[HSE06 + one-dimensional multiphonon theory] germanium-I, phosphorus–phosphorus complex (P_Ge–P_Ge), net spin 0 μB at charge +2 and 1 μB at charge +1 (remark: the pair isn't bound at some charges; other routes probably dominate; such values missed their lab check badly, and real capture can be far faster): direct multiphonon-emission cross section for valence-band hole capture at 300 K, q = +1 = 7.2e-23 cm², direct multiphonon-emission cross section for valence-band hole capture at 150 K, q = +1 = 3e-23 cm², direct multiphonon-emission cross section for valence-band hole capture at 450 K, q = +1 = 8.8e-23 cm², hole capture coefficient Cp at 300 K by direct multiphonon capture, initial charge state +1 = 1.3e-15 cm³/s, apparent activation energy Eσ for hole capture at charge +1, from the cross-section near 300 K = 0.02 eV
[HISS + one-dimensional multiphonon theory with HSE06 coupling] hexagonal gallium nitride, vacancy–oxygen complex (V_Ga–O_N), net spin 1 μB at charge -1 and 0 μB at charge -2 (remark: from an extrapolated curve; other routes probably dominate; such values missed their lab check badly, and real capture can be far faster): direct multiphonon-emission cross section for valence-band hole capture at 300 K, q = -2 = 8.7e-21 cm²
[r²SCAN + one-dimensional multiphonon theory with HSE06 coupling] 4H-silicon carbide, hydrogen–aluminum complex (H_i–Al_Si), on the quasi-cubic site of Si, net spin 1 μB at charge -1 and 0 μB at charge -2 (remark: one charge is never the lowest (negative U); the pair isn't bound at some charges; such values missed their lab check badly, and real capture can be far faster): electron capture cross section by direct multiphonon emission at 300 K for the defect in charge state -1 = 6.6e-18 cm²
[HSE06 + one-dimensional multiphonon theory] cubic Y2O3 (space group Ia-3), Bi on Y's site, on the Y site with 6 O neighbours at a mean 2.28 Å, net spin 1 μB at charge -3 and 0 μB at charge -4 (remark: one charge is never the lowest (negative U); it has rearranged away from the named sites; the same atoms are lower as another defect; the repulsion is overstated; such values missed their lab check badly, and real capture can be far faster): electron capture cross section by direct multiphonon emission at 300 K for the defect in charge state -3 = 6.6e-24 cm², electron capture cross section by direct multiphonon emission at 450 K for the defect in charge state -3 = 6.3e-23 cm², Cn (300 K, direct multiphonon capture, defect charge q = -3 before capture) = 1.1e-16 cm³/s, activation energy of the electron capture cross-section near 300 K, charge state -3 = 0.16 eV
[HSE06 + one-dimensional multiphonon theory] β-gallium oxide, potassium incorporated on the gallium sublattice (K_Ga), on the Ga site with 6 O neighbours at a mean 2.00 Å, net spin 1 μB at charge +1 and 0 μB at charge 0 (remark: the same atoms are lower as another defect; the carrier changes its orbital on the way; the host also self-traps holes; from an extrapolated curve; such values missed their lab check badly, and real capture can be far faster): direct multiphonon-emission cross section for valence-band hole capture at 300 K, q = 0 = 2.3e-15 cm², direct multiphonon-emission cross section for valence-band hole capture at 150 K, q = 0 = 3.8e-15 cm², direct multiphonon-emission cross section for valence-band hole capture at 450 K, q = 0 = 1.7e-15 cm², hole capture coefficient Cp at 300 K by direct multiphonon capture, initial charge state 0 = 1.4e-08 cm³/s, apparent activation energy Eσ for hole capture at charge 0, from the cross-section near 300 K = -0.02 eV
[HSE06 + one-dimensional multiphonon theory] beta-silicon nitride, germanium–carbon complex (Ge_Si–C_Si), net spin 0 μB at charge 0 and 1 μB at charge -1, in a metastable form at charge 0 (remark: from an extrapolated curve; such values missed their lab check badly, and real capture can be far faster): electron capture cross section by direct multiphonon emission at 300 K for the defect in charge state 0 = 2.7e-15 cm², electron capture cross section by direct multiphonon emission at 150 K for the defect in charge state 0 = 3.5e-15 cm², electron capture cross section by direct multiphonon emission at 450 K for the defect in charge state 0 = 2.5e-15 cm², Cn (300 K, direct multiphonon capture, defect charge q = 0 before capture) = 3.8e-08 cm³/s, activation energy of the electron capture cross-section near 300 K, charge state 0 = -0.01 eV
[r²SCAN + one-dimensional multiphonon theory with HSE06 coupling] HfZrO4 (space group Pc), W on Hf's site next to interstitial H, net spin 2 μB at charge +1 and 1 μB at charge 0, in a metastable form at charge 0 (remark: from an extrapolated curve; near or past the s-wave limit, so it only shows fast capture; such values missed their lab check badly, and real capture can be far faster): electron capture cross section by direct multiphonon emission at 300 K for the defect in charge state +1 = 1.3e-14 cm²
[DD-r²SCAN + one-dimensional multiphonon theory with HSE06 coupling] bixbyite indium oxide, sodium incorporated on the indium sublattice (Na_In), on the In site with 6 O neighbours at a mean 2.19 Å, net spin 1 μB at charge +1 and 0 μB at charge 0 (remark: the same atoms are lower as another defect; the carrier changes its orbital on the way; other routes probably dominate; such values missed their lab check badly, and real capture can be far faster): electron capture cross section by direct multiphonon emission at 300 K for the defect in charge state +1 = 4.1e-18 cm²
[r²SCAN + one-dimensional multiphonon theory with HSE06 coupling] monoclinic hafnium oxide (space group P21/c, No. 14), vacancy–sulfur complex (V_O–S_O), on the O site with 3 Hf neighbours at a mean 2.08 Å and the O site with 3 Hf neighbours at a mean 2.08 Å, net spin 0 μB at charge 0 and 1 μB at charge -1, in a metastable form at charge 0 (remark: one charge is never the lowest (negative U); from an extrapolated curve; such values missed their lab check badly, and real capture can be far faster): electron capture cross section by direct multiphonon emission at 300 K for the defect in charge state 0 = 1.4e-16 cm²
[r²SCAN + one-dimensional multiphonon theory with HSE06 coupling] rutile GeO2 (space group P42/mnm), Au on Ge's site, net spin 1 μB at charge 0 and 2 μB at charge -1 (remark: from an extrapolated curve; other routes probably dominate; such values missed their lab check badly, and real capture can be far faster): direct multiphonon-emission cross section for valence-band hole capture at 300 K, q = -1 = 1.7e-23 cm²
[HSE06 + one-dimensional multiphonon theory] tetragonal strontium titanate, platinum incorporated on the titanium sublattice (Pt_Ti), net spin 0 μB at charge 0 and 1 μB at charge -1 (remark: depends on the cell's size; may include a distortion of the host itself; other routes probably dominate; such values missed their lab check badly, and real capture can be far faster): direct multiphonon-emission cross section for valence-band hole capture at 300 K, q = -1 = 3.8e-22 cm², direct multiphonon-emission cross section for valence-band hole capture at 150 K, q = -1 = 3.2e-23 cm², direct multiphonon-emission cross section for valence-band hole capture at 450 K, q = -1 = 4.2e-21 cm², hole capture coefficient Cp at 300 K by direct multiphonon capture, initial charge state -1 = 2.5e-15 cm³/s, apparent activation energy Eσ for hole capture at charge -1, from the cross-section near 300 K = 0.14 eV
[r²SCAN + one-dimensional multiphonon theory with HSE06 coupling] alpha-quartz silica, zirconium–arsenic complex (Zr_Si–As_Si), net spin 0 μB at charge +1 and 1 μB at charge 0 (remark: one charge is never the lowest (negative U); one vibration describes it poorly; such values missed their lab check badly, and real capture can be far faster): direct multiphonon-emission cross section for valence-band hole capture at 300 K, q = 0 = 1.9e-16 cm²
[HSE06 + one-dimensional multiphonon theory] wurtzite zinc oxide, osmium incorporated on the zinc sublattice (Os_Zn), net spin 1 μB at charge +3 and 0 μB at charge +2 (remark: other routes probably dominate; depends on where the coupling is taken; such values missed their lab check badly, and real capture can be far faster): electron capture cross section by direct multiphonon emission at 300 K for the defect in charge state +3 = 1.2e-16 cm², electron capture cross section by direct multiphonon emission at 150 K for the defect in charge state +3 = 8.5e-17 cm², electron capture cross section by direct multiphonon emission at 450 K for the defect in charge state +3 = 1.8e-16 cm², Cn (300 K, direct multiphonon capture, defect charge q = +3 before capture) = 2.8e-09 cm³/s, activation energy of the electron capture cross-section near 300 K, charge state +3 = 0.02 eV
[r²SCAN + one-dimensional multiphonon theory with HSE06 coupling] anatase titanium dioxide, vanadium incorporated on the titanium sublattice, net spin 1 μB at charge +2 and 0 μB at charge +1 (remark: the same atoms are lower as another defect; one charge would lose its carrier to a band; other routes probably dominate; such values missed their lab check badly, and real capture can be far faster): electron capture cross section by direct multiphonon emission at 300 K for the defect in charge state +2 = 1.1e-18 cm²
[DD-r²SCAN + one-dimensional multiphonon theory with HSE06 coupling] α-Al2O3 (space group R-3c), Na on Al's site, net spin 2 μB at charge +2 and 3 μB at charge +1, in a metastable form at charge +1 (remark: the spin is unsure; a lower electronic state was found; the carrier changes its orbital on the way; from an extrapolated curve; other routes probably dominate; such values missed their lab check badly, and real capture can be far faster): electron capture cross section by direct multiphonon emission at 300 K for the defect in charge state +2 = 3.6e-19 cm²
[HSE06 + one-dimensional multiphonon theory] zinc-blende gallium phosphide (space group F-43m, No. 216), germanium incorporated on the phosphorus sublattice (Ge_P), net spin 1 μB at charge 0 and 0 μB at charge -1 (remark: from an extrapolated curve; near or past the s-wave limit, so it only shows fast capture; such values missed their lab check badly, and real capture can be far faster): direct multiphonon-emission cross section for valence-band hole capture at 300 K, q = -1 = 4.8e-13 cm², direct multiphonon-emission cross section for valence-band hole capture at 150 K, q = -1 = 7e-13 cm², direct multiphonon-emission cross section for valence-band hole capture at 450 K, q = -1 = 3.8e-13 cm², hole capture coefficient Cp at 300 K by direct multiphonon capture, initial charge state -1 = 6.9e-06 cm³/s, apparent activation energy Eσ for hole capture at charge -1, from the cross-section near 300 K = -0.01 eV
[DD-r²SCAN + one-dimensional multiphonon theory with HSE06 coupling] c-silicon, chlorine–carbon complex (Cl_i–C_Si), net spin 0 μB at charge +1 and 1 μB at charge 0 (remark: other routes probably dominate; such values missed their lab check badly, and real capture can be far faster): direct multiphonon-emission cross section for valence-band hole capture at 300 K, q = 0 = 6.2e-23 cm²
[HSE06 + one-dimensional multiphonon theory] monoclinic zirconia, technetium incorporated on the zirconium sublattice (Tc_Zr), net spin 1 μB at charge -4 and 0 μB at charge -5 (remark: one charge is never the lowest (negative U); the repulsion is overstated; such values missed their lab check badly, and real capture can be far faster): electron capture cross section by direct multiphonon emission at 300 K for the defect in charge state -4 = 1.1e-21 cm², electron capture cross section by direct multiphonon emission at 150 K for the defect in charge state -4 = 1.3e-23 cm², electron capture cross section by direct multiphonon emission at 450 K for the defect in charge state -4 = 8.7e-21 cm², Cn (300 K, direct multiphonon capture, defect charge q = -4 before capture) = 7.2e-15 cm³/s, activation energy of the electron capture cross-section near 300 K, charge state -4 = 0.14 eV
[r²SCAN + one-dimensional multiphonon theory with HSE06 coupling] zinc-blende gallium arsenide, vacancy–carbon complex (V_As–C_As), net spin 1 μB at charge -1 and 0 μB at charge -2 (remark: one charge is never the lowest (negative U); the pair isn't bound at some charges; one vibration describes it poorly; the carrier changes its orbital on the way; such values missed their lab check badly, and real capture can be far faster): electron capture cross section by direct multiphonon emission at 300 K for the defect in charge state -1 = 6.5e-18 cm²
[HISS + one-dimensional multiphonon theory with HSE06 coupling] rutile SnO2 (space group P42/mnm), vanadium (V, which isn't a vacancy) on Sn's site, net spin 0 μB at charge +1 and 1 μB at charge 0 (remark: other routes probably dominate; depends on where the coupling is taken; such values missed their lab check badly, and real capture can be far faster): electron capture cross section by direct multiphonon emission at 300 K for the defect in charge state +1 = 1.5e-19 cm²
[r²SCAN + one-dimensional multiphonon theory with HSE06 coupling] magnesium oxide (MgO) (space group Fm-3m, No. 225), gold incorporated on the magnesium sublattice (Au_Mg), net spin 1 μB at charge 0 and 0 μB at charge -1 (remark: from an extrapolated curve; other routes probably dominate; such values missed their lab check badly, and real capture can be far faster): direct multiphonon-emission cross section for valence-band hole capture at 300 K, q = -1 = 9.3e-23 cm²
[HISS + one-dimensional multiphonon theory with HSE06 coupling] diamond (carbon), substitutional gold atom (Au_C), net spin 1 μB at charge +2 and 2 μB at charge +1 (remark: the spin is unsure; from an extrapolated curve; other routes probably dominate; such values missed their lab check badly, and real capture can be far faster): direct multiphonon-emission cross section for valence-band hole capture at 300 K, q = +1 = 8.8e-22 cm²